Formula & Case & Functional & Remark & θ$_{f}$ (scattered Ar, from normal) [°] & Scattering angle θ of reflected argon (from the direction of incidence) [°] \\
\hline
adsorbate-free Mo(110) & one impact of a neutral 50 eV Ar atom, approach at 75° from perpendicular, extrapolated incoming path passing two first-layer Mo atoms at 1.79 and 1.24 Å, target temperature 0 K & r²SCAN molecular dynamics & one trajectory, not a mean & 77 & 28 \\